First-principles data

Compound & System & Method & Remark & Clamped-film piezoelectric coefficient d33,f along the film normal [pm/V] \\
\hline
zinc- and hafnium-codoped wurtzite AlN, with 8.33% and 8.33% of cation sites occupied, respectively & (0001) film at -3% biaxial strain, one quasi-random Al40Zn4Hf4N48 cell, single domain & DFT (PBEsol) & the same calculation in r2SCAN+rVV10 missed its lab check & 3.50 \\